Simulation summary

Formula; Space group; System; Theory; Result; measured
PtSe; P42/mmc; temperature: 300; r2SCAN meta-GGA; "c-axis phonon thermal conductivity κph at T = 300 K (Boltzmann transport equation, r²SCAN meta-GGA) 34.37 W/m-K; lattice thermal conductivity enhancement on isotopic purification at 300 K (r2SCAN) 2.7 %"; -
Ag2ZnGeS4; Pc; temperature: 300; r2SCAN meta-GGA; c-axis phonon thermal conductivity κph at T = 300 K (Boltzmann transport equation, r²SCAN meta-GGA) 0.69 W/m-K; -
O2 Zr1; P42/nmc; temperature: 300, grain: 1; r2SCAN meta-GGA; c-axis phonon thermal conductivity κph at T = 300 K (Boltzmann transport equation, r²SCAN meta-GGA) 4.34 W/m-K; thermal conductivity = 3 W/(m K) (tetragonal, ceramic, yttria-stabilised (Y-TZP))
N3 P1 Si1; Cc; temperature: 300; r2SCAN meta-GGA; c-axis phonon thermal conductivity κph at T = 300 K (Boltzmann transport equation, r²SCAN meta-GGA) 119.62 W/m-K; -